DFT results

| crystal | symmetry | case | functional | substitution energy [eV] |
|---|---|---|---|---|
| RhPd3As8 | R-3 | In substituting for Pd, 1 in 6 | HSE | 1.81 |